Li2NiMn(PO4)2 (space group P21/m) | r2SCAN+U | max. atomic-sphere spin moment ms: 4.23 Bohr magnetons
KBaFeO3 (space group Cmce) | r2SCAN+U | Vzz at the K nucleus: 1.15 ×10²¹ V/m² | quadrupole asymmetry parameter for potassium: 0.33 | absolute value of eQV_zz/h at the potassium nucleus: 1.67 MHz | K NQR frequency ν_NQR (highest line): 0.852 MHz | Vzz at the Ba nucleus: 7.35 ×10²¹ V/m² | quadrupole asymmetry parameter for barium: 0.81